- ZnGa5HfN7 in Cm, (010) face: r2SCAN E_surf 1.85 J/m2